First-principles data

Calculations on rutile TiO₂ (P4₂/mnm) (uniaxial strain ε = -0.8% along [001]) with r²SCAN yield a static dielectric constant ε_0 of 344.0. Measurements on unstrained TiO2 (rutile, P42/mnm) find a static permittivity of 114 (pigment).
Calculations on Li2SiO3 (Cmc21) with r²SCAN yield a static dielectric constant ε_0 of 6.0. When it is measured, the static permittivity is 6.7 (1 kHz to 10 MHz).